Calculated properties

compound; symmetry; system; functional; remark; net spin moment of the cell [μB]; largest spin moment on one atom [μB]
ordered Ga0.125Al0.875P0.5As0.5; P1, no. 1; neutral phosphorus-site vacancy (V_{P}) (site 1 of 4), supercell of 32 atoms; HSE06; doubtful; 0.000; 0.000
two-layer pseudowollastonite (monocalcium silicate); -; gallium on the silicon site (Ga_{Si}) (site 1 of 2), 1 in every 6 substituted; PBEsol; -; 0.932; 0.149